Q: What does optB88-vdW give for the (11-20) surface of LiScS2 in R-3m (7.4 Å film)?
A: The ionization energy is 5.6 eV.

Q: What does HSE06@PBE give for cristobalite-type AlPO4 in I-4?
A: The calculated band gap is 7.5 eV.
In the lab, AlPO4 (phase not stated) shows an optical gap of 8.1 eV.

Task: estimate the MACE-MPA-0 (machine-learned potential) result for W2GeSi3 in Imma.
Answer: lowest optical phonon at the zone centre (negative if imaginary) 124.8 cm⁻¹

Q: What does PBEsol give for the (010) surface of Ti2HfCN2 in Imm2 (4.3 Å film)?
A: The mean distance to the nearest neighbour is 2.090 Å, the distance between the film's outermost nuclei is 2.350 Å and the shortest distance between two atoms is 2.061 Å.

Q: What does r2SCAN give for F substituting for H in fluorite-type NbH2 in Fm-3m (1 in 16)?
A: The substitution energy is -2.0 eV.

Q: What does LAK give for a (100) film of Ga2Al2P3Cl3 (about 10 Å thick (on the ordered crystal's own axes))?
A: The electron affinity is 3.8 eV.

Q: What does WC give for a neutral O interstitial in FeTaO4 in P21/c (36-atom cell)?
A: The net spin moment of the cell is 0.000 μB and the largest spin moment on one atom is 3.859 μB.

Q: What does PET-OMat-S (machine-learned potential) give for ZrRuN2 in #166?
A: The volume is 11 Å³/atom.